Calculated properties

Task: estimate the r²SCAN+rVV10 result for Cd7HgTe8 (F-43m).
Answer: E_form -0.47 eV atom⁻¹

Task: estimate the r²SCAN+rVV10 result for CrB-type GeSr (Cmcm).
Answer: E_form -0.74 eV atom⁻¹

Q: What does r²SCAN give for CaO14Si4Ta2 (Pmc21)?
A: The E_form is -3.09 eV atom⁻¹.

Q: What does r²SCAN give for B4MoOs3 (P-6m2)?
A: The E_form is -0.20 eV atom⁻¹.

Q: What does r²SCAN+rVV10 give for CaO2Pd (P4/mmm)?
A: The E_form is -1.85 eV atom⁻¹.

Task: estimate the r²SCAN result for Ge6Y5 (Cmmm).
Answer: E_form -0.86 eV atom⁻¹

Task: estimate the r²SCAN result for Ca2YC6 (C2/m).
Answer: E_form -0.21 eV atom⁻¹

Task: estimate the vdW-DF3-opt2 result for BaPtAl (P63/mmc).
Answer: E_form -0.77 eV atom⁻¹

Task: estimate the r²SCAN result for HfSi2O3N2 (Cm).
Answer: E_form -2.42 eV atom⁻¹

Task: estimate the HSEsol result for CsCuSe4TiZn (P2).
Answer: E_form -1.07 eV atom⁻¹

Q: What does r²SCAN give for N12Sc7Ti4 (C2/m)?
A: The E_form is -1.98 eV atom⁻¹.

As measured, O3W (P21/c) has a formation enthalpy of -841 kJ/mol, or -2.179 eV/atom (298 K).
Q: What does HSE give for O3W (Pbcm)?
A: The E_form is -2.12 eV atom⁻¹.

Q: What does r²SCAN give for Cd3NbTi2 (Amm2)?
A: The E_form is -0.01 eV atom⁻¹.

Task: estimate the r²SCAN result for LiNd2O3 (Immm).
Answer: E_form -3.01 eV atom⁻¹

Task: estimate the HSE06+D3 result for AsBi (Pnma).
Answer: E_form 0.00 eV atom⁻¹

Q: What does r²SCAN give for CaCo2NiO6 (Pnma)?
A: The E_form is -1.64 eV atom⁻¹.

Q: What does r²SCAN give for B8MoW (P-6m2)?
A: The E_form is -0.25 eV atom⁻¹.

Q: What does r²SCAN give for Y2Bi2Te (P4/nmm)?
A: The E_form is -1.12 eV atom⁻¹.

Q: What does r²SCAN give for AlLiMo2N4 (P-3m1)?
A: The E_form is -0.93 eV atom⁻¹.

Task: estimate the r²SCAN result for CsF2NbO2 (I4/mcm).
Answer: E_form -3.12 eV atom⁻¹

Q: What does r²SCAN give for Ti2VW (F-43m)?
A: The E_form is 0.03 eV atom⁻¹.

Q: What does r²SCANh give for CuBO2 (R-3m)?
A: The E_form is -1.13 eV atom⁻¹.

Q: What does r²SCAN+rVV10 give for AgScSeTe (P3m1)?
A: The E_form is -1.09 eV atom⁻¹.

Task: estimate the vdW-DF-cx result for Na4Ca2LaN2 (P-3m1).
Answer: E_form -0.61 eV atom⁻¹